Within SevenNet-0 (machine-learned potential), Nb$_4$InC$_2$P (space group P$\bar{6}$m2) is found to have a bulk modulus B$_0$ of 173 GPa. Within PET-OMAD-S (machine-learned potential), MgCdHg2S4 (space group I-42m) is found to have a bulk modulus B$_0$ of 58 GPa. Hf$_5$VAg$_4$ (space group Cmmm) was studied in MACE-MPA-0 (machine-learned potential), where its bulk modulus B$_0$ equals 108 GPa. Ta$_2$PtPd$_4$ (space group C2/m) was studied in MACE-MPA-0 (machine-learned potential), where its bulk modulus B$_0$ equals 216 GPa. Within PBEsol, Sc$_6$Ga$_2$N (space group Fm$\bar{3}$m) is found to have a bulk modulus B$_0$ of 86 GPa. Within PBEsol, CoPtNi$_2$ (space group P4/mmm) is found to have a bulk modulus B$_0$ of 238 GPa. TaCu (space group P4/nmm) was studied in PBEsol, where its bulk modulus B$_0$ equals 191 GPa. Within PET-OMAD-S (machine-learned potential), VMo3Ge8 (space group Immm) is found to have a bulk modulus B$_0$ of 162 GPa. Rb2PdBr3I (space group Amm2) was studied in PET-MAD-S 1.6+D3(BJ) (machine-learned potential), where its bulk modulus B$_0$ equals 12 GPa. Within r2SCAN, Ni2AuZn (space group P4/mmm) is found to have a bulk modulus B$_0$ of 178 GPa. HfZr5AlAs2 (space group Amm2) was studied in r2SCAN, where its bulk modulus B$_0$ equals 125 GPa. Ca$_2$PtSi (space group P2$_1$/m) was studied in PBEsol, where its bulk modulus B$_0$ equals 49 GPa.